{"formula": "orthorhombic Au3Ag4", "sg": "#71", "xc": "HSE06", "calculated band gap [eV]": 0.00}
{"formula": "rhombohedral CoPtF6", "sg": "#148", "xc": "SevenNet-l3i5 (machine-learned potential)", "remark": "without LO-TO splitting", "top optical phonon [cm-1]": 566}
{"formula": "rhombohedral NiCr2SnO6", "sg": "#146", "xc": "PBEsol", "energy of formation [eV/atom]": -1.59}
{"formula": "cubic Ti3W5", "sg": "#229", "xc": "EAM (force field)", "lowest optical phonon at the zone centre (negative if imaginary) [cm⁻¹]": 114.8}
{"formula": "monoclinic Cd5MgS6", "sg": "#12", "xc": "PBEsol", "energy of formation [eV/atom]": -0.71}
{"formula": "NiAs-type NbS", "xc": "LAK", "calculated band gap [eV]": 0.00}
{"formula": "orthorhombic Ti2CSi", "sg": "#26", "xc": "PET-MAD-S 1.6 (machine-learned potential)", "energy of formation [eV/atom]": -0.54}
{"formula": "In2Ga4NP4As", "sg": "P1", "case": "-0.5% biaxial strain in the (100) plane", "xc": "r²SCAN+rVV10", "energy relative to the unstrained cell [meV/atom]": 0.508, "mean in-plane stress, positive in tension [GPa]": -0.806}
{"formula": "KHO", "sg": "P21", "xc": "AFQMC", "cohesive energy [eV/atom]": 3.455, "experiment": "KHO (P21/m): cohesive energy 980.82 kJ/mol (298 K)"}
{"formula": "tetragonal Nb3Pd2", "sg": "#139", "case": "biaxial ε_∥ = +3%, (001) plane", "xc": "HSEsol", "density of states within about 0.2 eV of the Fermi level [states/eV per atom]": 0.723, "energy relative to the unstrained cell [meV/atom]": 30.96, "mean in-plane stress, positive in tension [GPa]": 9.888}
{"formula": "trigonal In2Al4P3Sb3", "sg": "#156", "case": "at the lattice parameters of In2Ga4P3Sb3", "xc": "r2SCAN", "lowest optical phonon at the zone centre (negative if imaginary) [cm⁻¹]": 34.45}
{"formula": "monoclinic Ti5Cd", "sg": "#10", "xc": "r2SCAN", "lattice constant a [Å]": 4.189, "lattice constant b [Å]": 4.143, "lattice constant c [Å]": 6.456, "density [g/cm³]": 5.512, "mean distance to the nearest neighbour [Å]": 2.861, "mean distance from Cd to its 12 nearest neighbours [Å]": 2.950}